CaPtCu4 [P-6m2]
functional: PBEsol
formation enthalpy: -0.3 eV per atom

ZnSiN2 [R3m]
functional: PBEsol+D3(BJ)
remark: doubtful: it includes the strain energy of another functional's geometry
formation enthalpy: -0.6 eV per atom

Cd2Hg2SeS2Te [Pm]
functional: PET-OMat-S (machine-learned potential)
formation enthalpy: -0.4 eV per atom

LaAgZn2 intermetallic [Fm-3m]
functional: r2SCAN-L
remark: doubtful: it includes the strain energy of another functional's geometry
formation enthalpy: -0.3 eV per atom

AsNbPW [Imm2]
functional: TM
formation enthalpy: -0.6 eV per atom

AgNa2YCl6 (silver sodium yttrium chloride) [R3]
functional: LDA
formation enthalpy: -1.9 eV per atom

K2AuAs (potassium gold arsenide) [Cmcm]
functional: PET-MAD-S 1.6 (machine-learned potential)
formation enthalpy: -0.6 eV per atom

Al2GaBAs4 [Pmm2]
functional: MS1
formation enthalpy: -0.3 eV per atom

Sr2AuP (strontium gold phosphide) [R-3m]
functional: LDA
formation enthalpy: -0.9 eV per atom

CaZnGe (calcium zinc germanide) [P63/mmc]
functional: SevenNet-0 (machine-learned potential)
formation enthalpy: -0.5 eV per atom

Cs3La2ScS6 (cesium lanthanum scandium sulfide) [Cm]
functional: PET-MAD-S 1.6+D3(BJ) (machine-learned potential)
formation enthalpy: -2.2 eV per atom

CuN2S2Y3 [P-4m2]
functional: LAK
formation enthalpy: -1.5 eV per atom

Be4S3O [P-43m]
functional: r2SCAN
formation enthalpy: -1.5 eV per atom

Mo2CuRh intermetallic [P4/mmm]
functional: PET-MAD-S 1.6 (machine-learned potential)
formation enthalpy: 0.1 eV per atom

HfNbIn intermetallic [I4mm]
functional: HSE06
formation enthalpy: -0.1 eV per atom

GeNiSiZr [Pmn21]
functional: PBEsol
formation enthalpy: -0.6 eV per atom

SrCu2Se2 (strontium copper selenide) [P-3m1]
functional: GAM
formation enthalpy: -0.6 eV per atom

GeHfO8Sn2 [Immm]
functional: r2SCAN
formation enthalpy: -2.3 eV per atom

Hf4N [Pm-3m]
functional: LDA
remark: doubtful: it includes the strain energy of another functional's geometry
formation enthalpy: -1.0 eV per atom

Ba2Lu2O5 [Ima2]
functional: r2SCAN+D3(BJ)-ATM
formation enthalpy: -3.4 eV per atom

pyrite-type O2Zn
functional: r2SCAN
formation enthalpy: -0.9 eV per atom
experiment: formation enthalpy = -300 kJ/mol

tetragonal AgInSe2
functional: HSE06
formation enthalpy: -0.6 eV per atom
experiment: formation enthalpy = -241.8 kJ/mol

Al3Cu2NiScY2 [Amm2]
functional: r2SCAN+rVV10
formation enthalpy: -0.5 eV per atom

LuIrCoIn [F-43m]
functional: r2SCAN
formation enthalpy: -0.4 eV per atom